DFT results

Crystal, Case, Theory, Remark, NQCC C_Q for Ga-71 [MHz]
a-InGaZnO4 obtained at a quenching rate of 3 K ps⁻¹, "Ga atom (bonded to 5 O; 2.31 Å from the defect) at an O vacancy holding two H (charge 0; as two H on metals; the missing O was bonded to 3 In and 1 Zn; nearest metals Zn at 1.9 Å, In at 2.2 Å, In at 2.2 Å, In at 2.3 Å and Ga at 3.1 Å)", HSE06 on r²SCAN geometries, such values missed their lab check; a learned potential made the glass, 18.9